Simulation summary

r²SCAN predicts that Hf2Nb2CN3 in P-3m1, No. 164 has a density of 10.94 g/cm³, a mean distance to the nearest neighbour of 2.218 Å, a lattice constant a of 3.081 Å, a lattice constant c of 11.02 Å and a mean distance from the Nb site to its 6 nearest neighbours of 2.228 Å.
r²SCAN predicts that BaTl2S4 in Cccm has a density of 5.453 g/cm³, a mean distance to the nearest neighbour of 2.612 Å, a lattice constant a of 6.775 Å, a lattice constant b of 10.89 Å, a lattice constant c of 11.13 Å and a mean distance from the S site to its 2 nearest neighbours of 2.576 Å.
r²SCAN gives In2B2N3As in Pmm2, No. 25 a density of 5.625 g/cm³, a mean distance to the nearest neighbour of 1.816 Å, a lattice constant a of 2.740 Å, a lattice constant b of 3.066 Å, a lattice constant c of 12.94 Å and a mean distance from the B site to its first shell of neighbours of 1.627 Å.
r²SCAN predicts that ordered BeTe0.5Se0.5 in Cmmm, No. 65 has a density of 4.488 g/cm³, a mean distance to the nearest neighbour of 2.291 Å, a lattice constant a of 9.060 Å, a lattice constant b of 9.540 Å, a lattice constant c of 3.845 Å and a mean distance from Se to its 4 nearest neighbours of 2.255 Å.
HSE06 predicts that MgCuAgSiSe4 in I-4, No. 82 has a density of 4.721 g/cm³, a mean distance to the nearest neighbour of 2.394 Å, a lattice constant a of 5.772 Å, a lattice constant c of 11.39 Å, a mean distance from Cu to its 4 nearest neighbours of 2.442 Å and a mean distance from Ag to its 4 nearest neighbours of 2.633 Å.
r²SCAN gives Ca2STe in R3m a density of 3.565 g/cm³, a mean distance to the nearest neighbour of 2.972 Å, a lattice constant a of 4.199 Å, a lattice constant c of 21.95 Å and a mean distance from the Ca site to its 6 nearest neighbours of 3.041 Å.
r²SCAN predicts that NaScS2 in R3m has a density of 2.685 g/cm³, a mean distance to the nearest neighbour of 2.662 Å, a lattice constant a of 3.738 Å, a lattice constant c of 20.25 Å and a mean distance from the Sc site to its 6 nearest neighbours of 2.597 Å.
r²SCAN predicts that LiRh2Ge in Fm-3m, No. 225 has a density of 9.419 g/cm³, a mean distance to the nearest neighbour of 2.538 Å, a lattice constant a of 5.860 Å and a mean distance from the Rh site to its 8 nearest neighbours of 2.538 Å.